| Compound | Symmetry | Case | Theory | Average DOS within approximately ±0.4 eV of the Fermi level [states/eV per atom] |
|---|---|---|---|---|
| Hf₂Zr₁₀AlGaSb₄ | Imm2, No. 44 | - | r2SCAN+D3(BJ)-ATM | 0.406 |
| Sr₃Ag₉Zn₂ | Immm, No. 71 | substitutional Ca on the Sr site (16-fold site), 16.7% Ca substitution | r2SCAN+SOC | 0.363 |
| MoWTl₂O₈ | Immm, No. 71 | - | rMS-RPBEl | 0.297 |
| Sr₂RhCoSi₂ | P-4m2, No. 115 | neutral Co vacancy, calculated in a cell of 24 atoms | r2SCAN+rVV10 | 0.588 |